| Compound | Space group | Case | Method | Remark | Result |
|---|---|---|---|---|---|
| aqueous reaction [VO(H2O)5]2+ + C2H4O7P24- ⇄ [VO(C2H5O7P2)(OH)(H2O)2]2- + 2 H2O | - | ligand, in any protonation state: 1-hydroxyethane-1,1-diphosphonate | PBE0-D3(BJ)/SMD//B3LYP-D4 with no outer waters | the same calculation in ωB97M-V/SMD missed its lab check; the method's mean absolute error on like measurements is 10.0 log units | log10 of the complex formation constant at 25 °C 45.0 |
| amorphous HfO2 film on amorphous SiO2 | - | O atom (bonded to 3 Hf at 2.01 to 2.22 Å; 2.3 Å from the defect's centre; 2.3 Å into the amorphous HfO2 from the interface) at an O vacancy with added H (charge -1; 1.5 Å into the amorphous HfO2 from the interface) in a stack | PBEsol ΔSCF on HSE06 geometries | atoms' shifts narrowly missed their lab check; one small model of the interface | O 1s binding energy shift with respect to the same atom without the defect 0.24 eV; O 1s initial-state shift referenced to the same atom without the defect 0.19 eV; final-state term of ΔEB(O 1s) relative to the same atom in the defect-free model 0.05 eV |
| amorphous Al2O3 with 7.2 OH per nm² | - | C atom (bonded to 2 H, C and P) of intact adsorbed BuPO3H2, coverage 0.45 per nm² | r2SCAN ΔSCF on r2SCAN+rVV10 geometries | its lab check passed, but had no case like this; one small patch, and a learned potential made the glass; the surface is metastable, as it has a lower form | EB(C 1s) (adsorbate-free surface E_vac = 0, calibrated to one experimental line) 290.69 eV |
| bare Pt(111) | - | ordered monolayer of the alcohol C10H5F17O (R-OH → RO* + ½ H2, R = 1H,1H,2H,2H-perfluorodecyl), 3 molecules per nm², 1 per cell | BEEF-vdW on rev-vdW-DF2 geometries | this kind of calculation missed its lab check; such changes were mostly too negative | work function change upon coating -0.16 eV |
| reaction Ni(iPr-amd)2* → Ni(iPr-amd)* + iPr-amd* on Al-terminated Ni2Al3(10-11) | - | iPr-amd: N,N'-diisopropylacetamidinate | harmonic transition-state theory on rev-vdW-DF2 | this method missed its lab check on barriers | log10 kf(200 °C) in s⁻¹ 7.5; log10 kf(300 °C) in s⁻¹ 8.5; log10 kf(400 °C) in s⁻¹ 9.3; base-10 logarithm of the per-site reverse rate constant in s⁻¹ at 300 °C and unit coverages -4.5; log₁₀ of the surface reaction probability per collision from the gas phase at 300 °C 0.0 |
| 2×1-reconstructed Ge(100) with each dimer atom terminated by one H | - | reaction Ge-H* + AlCl3 → Ge-Cl* + AlHCl2 (ligand's swap with surface hydrogen), 1.28 nm² cell | RPBE//r2SCAN+rVV10 | not checked against measurements | activation energy from the adsorbed state 0.69 eV; saddle-point energy relative to the separated reactants 0.73 eV; activation energy of the reverse reaction starting from the adsorbed products 0.14 eV; ΔE‡_overall, largest rise from any state to a subsequent one, desorption step included 0.73 eV |
| gas-phase reaction CH3CH2NH2 → C2H4 + NH3 | - | - | ωB97M-V//PBE0-D3(BJ) | - | reaction enthalpy at 298 K 61.1 kJ/mol |
| nitrided SiO2 on the (0001) and (000-1) faces of 4H-SiC | - | Si atom (bonded to 2 N at 1.78 to 1.82 Å and 2 C at 1.92 to 1.95 Å; 2.5 Å from the defect's centre; 1.3 Å into the 4H-SiC from the interface at the C face (000-1) of 4H-SiC) at an O vacancy (charge 0; 0.6 Å into the amorphous SiO2 from the interface at the C face (000-1) of 4H-SiC) in a stack | HSE06 ΔSCF | atoms' shifts narrowly missed their lab check; one small model of the interface; a lower structure may be missing; the frozen core made Si's shifts 12% too large in test molecules | ΔEB(Si 2p) relative to the mean EB inside the 4H-SiC without the defect 1.30 eV |
| gas-phase dissociation Sc(OH)(OEt)2⁺ → Sc(OEt)2 + OH⁺ | - | - | ωB97M-V//ωB97X-D3(BJ) | not checked against measurements | D(0 K) 9.56 eV |
| GaN | - | substitutional Fe impurity at the Ga site next to a substitutional F impurity at the N site, charge +1, spin 2, about Cs symmetry, nucleus: Ga with 4 N at 1.94 to 1.96 Å, 2.88 Å from the atom with the most spin, mean of 2 alike | DD-PBE0 on HSE06 geometries | - | e²qQ/h for ⁶⁹Ga 3.32 MHz; Voronoi spin population of the atom 0.001 electrons |
| CH2C(CH2)N(ads) → CH2CN(ads) + CH2(ads) on NiSi(111) (Ni/Si termination, Ni precoverage 2.6 nm⁻²) | - | 1.16 nm² cell | r2SCAN+rVV10//rev-vdW-DF2 | the same calculation in rev-vdW-DF2 missed its lab check on clean surfaces' barriers; the barrier may be too low, as DFT didn't follow the whole path | activation barrier relative to the adsorbed reactant 1.66 eV; reverse reaction barrier with respect to separately adsorbed products 1.50 eV; change in transition-state energy from the clean surface, with both energies relative to the gas 0.51 eV |
| monoclinic ZrO2 | No. 14 | substitutional Ti impurity at the Zr site next to a substitutional F impurity at the O site, charge -1, spin 1, on the O site with 3 Zr at a mean 2.09 Å, about C1 symmetry, nucleus: O with 3 Zr at 2.12 to 2.18 Å and 1 Ti at 2.27 Å, 2.27 Å from the atom with the most spin | HSE06 hybrid DFT | - | ¹⁷O HFC principal value Aii (lowest in magnitude) -0.54 MHz; ¹⁷O principal hyperfine coupling constant (middle by magnitude) 0.75 MHz; ¹⁷O HFC principal value Aii (greatest in magnitude) 2.94 MHz; A_iso^core(¹⁷O) 0.49 MHz |
| NbAl3 | No. 139 | N interstitial, most stable site, N next to 5 Al and 1 Nb, N taken from NH3 with release of H2 | PBEsol on rescaled r2SCAN geometries | not checked against measurements | solution energy E_sol excluding zero-point energy 1.72 eV; ZPE-corrected solution energy (ZPE from r2SCAN) 1.30 eV |
| amorphous gallium zinc oxide with an atomic Ga:Zn ratio of 1:1 | - | O atom (neighbours Zn at 1.98 Å (which has 4 O), Zn at 1.98 Å (4 O), Zn at 2.01 Å (4 O), Zn at 2.03 Å (4 O); 2.69 Å from the defect) at an O vacancy (charge +2; the missing O was bonded to 1 Ga and 2 Zn; nearest metals Zn at 1.9 Å, Ga at 2.4 Å, Zn at 2.4 Å, Ga at 2.7 Å and Zn at 2.8 Å) | HSE06 on r2SCAN geometries | such values missed their lab check; a learned potential made the glass | ¹⁷O quadrupolar coupling constant C_Q -2.21 MHz; electric-field-gradient (EFG) asymmetry η 0.78 |
| near-interfacial (V_O + H) defect in the a-Al2O3/bixbyite In2O3(001) heterostructure | - | 0.0 Å into the amorphous Al2O3 from interface 2 | HSE06 hybrid DFT | one site in one model; includes a wider rearrangement of the stack; a lower structure may be missing; the passivant doesn't stay bonded at the defect; its depth differs with its charge; not checked against measurements | binding energy (positive if bound) relative to interstitial H 4.9 Å into the amorphous Al2O3 (Fermi level at the CBM of bixbyite In2O3) 0.51 eV |
| In-Ga-Zn oxide (amorphous, 3:2:1 metal atomic ratio) | - | O atom (bonded to 3 In and 1 Zn; 3.76 Å from the defect) at an O vacancy with one H 2.9 Å away (charge -1; as H on metal; the missing O was bonded to 1 In, 1 Ga and 2 Zn; the metals nearest to the vacant site are Ga at 1.7 Å, In at 1.9 Å, Zn at 2.2 Å, Zn at 2.3 Å and In at 3.6 Å) | LAK on r2SCAN geometries | such values missed their lab check; a learned potential made the glass; it may ionize in a larger cell; metals trap two of the electrons, and in HSE06 such forms are almost never as stable as charge +1 | ¹⁷O quadrupolar coupling constant C_Q 2.50 MHz |